Q: What does DFT (r2SCAN) give for vacant O site near the junction of SiO₂ with the (110) surface of Si (0.1 Å into the Si from interface 1, total charge 0, reaction: Si-Si + H2 → Si-H + H-Si) (remark: one path at one site in one model; not checked against measurements)?
A: The ΔEIS vs. neutral site + H₂(g) is 0.04 eV, the relative energy of the transition state (zero: separated neutral site and H₂ gas molecule) is 2.23 eV and the final-state energy relative to the isolated neutral site and gas-phase H₂ is -0.17 eV.

Task: estimate the RPBE result for a missing oxygen atom near the interface of o-HfO₂(100) on a-SiO₂ (1.8 Å into the orthorhombic HfO2 from interface 1, total charge 0, reaction: the O vacancy + H2 → 2 H on its cations) (remark: one path at one site in one model; an end point may not be fully relaxed; not checked against measurements).
Answer: ΔEIS vs. neutral site + H₂(g) 0.32 eV

Q: What does r²SCAN+rVV10 give for vacant O site near the junction of HfSiO₄ with the (001) surface of Si (7.1 Å into the amorphous HfSiO4 from interface 1, the upper (001) face of Si against HfSiO4, total charge 0, reaction: the O vacancy + H2 → 2 H on its cations) (remark: one path at one site in one model; not checked against measurements)?
A: The ΔEIS vs. neutral site + H₂(g) is -0.34 eV, the relative energy of the transition state (zero: separated neutral site and H₂ gas molecule) is 0.31 eV and the final-state energy relative to the isolated neutral site and gas-phase H₂ is -0.82 eV.

Task: estimate the HISS result for a regular Si-O bond near the interface of SiO2 on the polar faces of 4H-SiC (model 4) (1.4 Å into the amorphous SiO2 from interface 1, the Si face, (0001), of 4H-SiC against SiO2, total charge 0, reaction: Si-O + H2 → Si-H + H-O) (remark: one path at one site in one model; not checked against measurements).
Answer: ΔEIS vs. neutral site + H₂(g) 0.03 eV, relative energy of the transition state (zero: separated neutral site and H₂ gas molecule) 2.49 eV and final-state energy relative to the isolated neutral site and gas-phase H₂ 1.44 eV

Task: estimate the HISS result for a regular Si-O bond near the interface of HfO2 on Si(001) (0.1 Å into the Si from interface 2, the lower (001) face of Si against HfO2, total charge 0, reaction: Si-O + H2 → Si-H + H-O) (remark: one path at one site in one model; not checked against measurements).
Answer: ΔEIS vs. neutral site + H₂(g) 0.23 eV and relative energy of the transition state (zero: separated neutral site and H₂ gas molecule) 2.73 eV

Task: estimate the DFT (r2SCAN) result for a regular Si-O bond near the interface of nitrided SiO2 on Si0.75Ge0.25(110) strained to Si (0.0 Å into the amorphous SiO2 from interface 1, total charge 0, reaction: among the atoms of Si-O + H2, a step that breaks H-H and forms Si-H and O-H) (remark: one path at one site in one model; not checked against measurements).
Answer: ΔEIS vs. neutral site + H₂(g) 0.48 eV and final-state energy relative to the isolated neutral site and gas-phase H₂ 1.73 eV